Calculated properties

Cu5Pd6Ge(010) slab (Cmmm), 18.9 Å film
functional: r2SCAN
WF: 4.84 eV